Calculated properties

r²SCAN+rVV10 gives initially bare α-Al2O3(0001), after replacing 5.1 O per nm² by S (1.37 nm² slab cell) (remark: a rebuilt layer, which a real surface needn't reach; from a provisional projection) a mean S-Al ICOHP for added S bonded to 3 Al of -4.91 eV and a mean ICOBI per S–Al bond, added S with 3 Al neighbours of 0.67.